First-principles data

| Compound | Symmetry | System | Theory | Remark | Result |
|---|---|---|---|---|---|
| monoclinic TiSi4C5 | Cm, monoclinic | phosphorus-for-carbon substitution (P_C) (site 3 of 5), x_P = 6.67% | TASK | doubtful: the moment doesn't fit the electron count, so bands are partly filled on this k-mesh | net spin magnetic moment per cell 0.556 Bohr magnetons; largest atomic spin magnetic moment 0.108 Bohr magnetons |
| Zn4SSe3 | P-4m2 | As substituting for Se (site 2 of 2), 1 in 12 | TASK | doubtful | net spin magnetic moment per cell 0.333 Bohr magnetons; largest atomic spin magnetic moment 0.078 Bohr magnetons |
| orthorhombic strontium stannate (SrSnO3) | Imma, orthorhombic | vanadium-for-tin substitution, on 1 of 6 sublattice sites | r²SCAN | - | net spin magnetic moment per cell 1 Bohr magnetons; largest atomic spin magnetic moment 0.857 Bohr magnetons |
| rhombohedral MoSr3O6 | R-3, rhombohedral | neutral native strontium interstitial (Sr_i), 40 atoms per supercell | PBEsol | - | net spin magnetic moment per cell 2 Bohr magnetons; largest atomic spin magnetic moment 0.442 Bohr magnetons |
| rhombohedral MoNaCl6 | R-3, rhombohedral | neutral sodium antisite on the molybdenum site (Na_Mo), 32 atoms per supercell | HSE06 | - | net spin magnetic moment per cell 1 Bohr magnetons; largest atomic spin magnetic moment 0.513 Bohr magnetons |
| post-perovskite magnesium metagermanate | Cmcm, orthorhombic | manganese-for-magnesium substitution (Mn_Mg), on 1 of 6 sublattice sites | r²SCAN | - | net spin magnetic moment per cell 5 Bohr magnetons; largest atomic spin magnetic moment 4.524 Bohr magnetons |
| B2 CoSc | - | iridium-for-cobalt substitution (Ir_Co), on 1 of 16 sublattice sites | r2SCAN+rVV10 | doubtful: the moment doesn't fit the electron count, so bands are partly filled on this k-mesh | net spin magnetic moment per cell 4.45 Bohr magnetons; largest atomic spin magnetic moment 1.068 Bohr magnetons |
| orthorhombic Al2SrSe2Te2 | Cccm, orthorhombic | neutral vacancy on the strontium sublattice (V_Sr), 28 atoms per supercell | PBEsol | doubtful: the moment doesn't fit the electron count, so bands are partly filled on this k-mesh | net spin magnetic moment per cell 0.593 Bohr magnetons; largest atomic spin magnetic moment 0.073 Bohr magnetons |
| orthorhombic Mn3Cs2Se4 | Ibam, orthorhombic | iron-for-manganese substitution (Fe_Mn) (site 1 of 2), on 1 of 12 sublattice sites | r2SCAN+rVV10 | not the ground state | net spin magnetic moment per cell 59 Bohr magnetons; largest atomic spin magnetic moment 4.505 Bohr magnetons |
| cubic barium disilicide (BaSi2) | P4_332, cubic | rhenium-for-silicon substitution (Re_Si), on 1 of 16 sublattice sites | vdW-DF2 | doubtful: the moment doesn't fit the electron count, so bands are partly filled on this k-mesh | net spin magnetic moment per cell 0.658 Bohr magnetons; largest atomic spin magnetic moment 0.195 Bohr magnetons |
| BaIrPdO6 | P312 | neutral Ba interstitial, 27-atom cell | r²SCAN | - | net spin magnetic moment per cell 7 Bohr magnetons; largest atomic spin magnetic moment 0.996 Bohr magnetons |
| ferroelectric LiTaO3 | R3c | Co substituting for Li, 1 in 8 | PBEsol | - | net spin magnetic moment per cell 2 Bohr magnetons; largest atomic spin magnetic moment 1.940 Bohr magnetons |
| tetragonal MnK3H5 | I4/mcm, tetragonal | neutral native manganese interstitial (Mn_i), 36 atoms per supercell | r²SCAN | not the ground state | net spin magnetic moment per cell 21 Bohr magnetons; largest atomic spin magnetic moment 3.652 Bohr magnetons |
| trigonal Sn2Zr2S3Se5 | P3m1, trigonal | neutral tin antisite on the sulfur site (Sn_S) (site 3 of 3), 36 atoms per supercell | r2SCAN+rVV10 | doubtful: the moment doesn't fit the electron count, so bands are partly filled on this k-mesh | net spin magnetic moment per cell 2.47 Bohr magnetons; largest atomic spin magnetic moment 0.736 Bohr magnetons |
| tetragonal Zn5S4Te | I-4, tetragonal | neutral hydrogen interstitial (H_i), 30 atoms per supercell | r2SCAN+D3(BJ)-ATM | - | net spin magnetic moment per cell 1 Bohr magnetons; largest atomic spin magnetic moment 0.399 Bohr magnetons |
| monoclinic Al5GaN4P2 | Cm, monoclinic | neutral aluminum antisite on the phosphorus site (Al_P) (site 2 of 2), 24 atoms per supercell | HSE06 | doubtful | net spin magnetic moment per cell 0.500 Bohr magnetons; largest atomic spin magnetic moment 0.093 Bohr magnetons |
| hexagonal Bi2Si3O9 | P6_3/m, hexagonal | silver-for-bismuth substitution (Ag_Bi), on 1 of 4 sublattice sites | PBEsol+SOC | - | net spin magnetic moment per cell 1.991 Bohr magnetons; largest atomic spin magnetic moment 0.634 Bohr magnetons; highest atom-resolved orbital moment m_L in absolute value 0.134 Bohr magnetons |
| Sr3Ga3Ge2TaO14 | P321 | Pb substituting for Ga, 1 in 6 | r²SCAN | - | net spin magnetic moment per cell 1 Bohr magnetons; largest atomic spin magnetic moment 0.176 Bohr magnetons |
| rhombohedral AlSc2YN4 | R-3m, rhombohedral | neutral vacancy on the aluminum sublattice (V_Al), 32 atoms per supercell | PBEsol+SOC | doubtful: the moment doesn't fit the electron count, so bands are partly filled on this k-mesh | net spin magnetic moment per cell 1.623 Bohr magnetons; largest atomic spin magnetic moment 0.173 Bohr magnetons; highest atom-resolved orbital moment m_L in absolute value 0.001 Bohr magnetons |
| orthorhombic Ni5Si | Cmmm, orthorhombic | neutral vacancy on the nickel sublattice (V_Ni) (site 2 of 3), 36 atoms per supercell | PBEsol | doubtful | net spin magnetic moment per cell 3.342 Bohr magnetons |
| orthorhombic AlGa5P4Sb2 | Pmm2, orthorhombic | germanium-for-phosphorus substitution (Ge_P) (next to 4 Ga), on 1 of 8 sublattice sites | HSE06 | doubtful | net spin magnetic moment per cell 0.500 Bohr magnetons; largest atomic spin magnetic moment 0.056 Bohr magnetons |
| orthorhombic silver dicyanamide (AgC2N3) | Pnma, orthorhombic | magnesium-for-silver substitution (Mg_Ag), on 1 of 8 sublattice sites | PBEsol | doubtful: the cell isn't fully relaxed | net spin magnetic moment per cell 1 Bohr magnetons; largest atomic spin magnetic moment 0.075 Bohr magnetons |
| rhombohedral Cr3Cu2SbS8 | R-3m, rhombohedral | silver-for-copper substitution (Ag_Cu), on 1 of 4 sublattice sites | HISS | - | net spin magnetic moment per cell 17.92 Bohr magnetons; largest atomic spin magnetic moment 2.914 Bohr magnetons |
| monoclinic Zn2Cd3S4Te | C2, monoclinic | gold-for-cadmium substitution (Au_Cd) (site 1 of 3), on 1 of 9 sublattice sites | HSE06 | doubtful: a missing or small moment may come from starting with too little spin, or none | net spin magnetic moment per cell 0.000 Bohr magnetons; largest atomic spin magnetic moment 0.000 Bohr magnetons |
| orthorhombic AlGa3P3As | Pmm2, orthorhombic | neutral vacancy on the arsenic sublattice (V_As), 32 atoms per supercell | LDA | doubtful: the moment doesn't fit the electron count, so bands are partly filled on this k-mesh | net spin magnetic moment per cell 0.628 Bohr magnetons; largest atomic spin magnetic moment 0.052 Bohr magnetons |
| cubic Bi3FeBa4O12 | Im-3m, cubic | neutral vacancy on the oxygen sublattice (V_O) (next to 2 Bi), 40 atoms per supercell | HSE12 | doubtful | net spin magnetic moment per cell 8.992 Bohr magnetons |
| wolframite-type ScNbO4 | P2/c | Ru substituting for Sc, 1 in 4 | r2SCAN+D3(BJ) | - | net spin magnetic moment per cell 1 Bohr magnetons; largest atomic spin magnetic moment 0.704 Bohr magnetons |
| HfVO4 | P2/c | neutral Li interstitial, 24-atom cell | r2SCAN+D3(BJ) | - | net spin magnetic moment per cell 5 Bohr magnetons; largest atomic spin magnetic moment 1.309 Bohr magnetons |
| Sc2TiO5 | Cmc21 | Ca substituting for Sc (site 1 of 2), 1 in 12 | r2SCAN+rVV10 | - | net spin magnetic moment per cell 1 Bohr magnetons; largest atomic spin magnetic moment 0.484 Bohr magnetons |
| pyrochlore-type indium disilicate | - | arsenic-for-oxygen substitution (As_O) (4-fold site), on 1 of 28 sublattice sites | r²SCAN | - | net spin magnetic moment per cell 1 Bohr magnetons; largest atomic spin magnetic moment 0.218 Bohr magnetons |
| H2FePO5 | C2/c | Mn substituting for Fe, 1 in 4 | r2SCAN+rVV10 | not the ground state; doubtful: the cell isn't fully relaxed | net spin magnetic moment per cell 19 Bohr magnetons; largest atomic spin magnetic moment 4.076 Bohr magnetons |
| rhombohedral potassium trifluorostannate(II) (KSnF3) | R-3, rhombohedral | oxygen-for-fluorine substitution (O_F), x_O = 8.33% | r²SCAN | - | net spin magnetic moment per cell 1 Bohr magnetons; largest atomic spin magnetic moment 0.172 Bohr magnetons |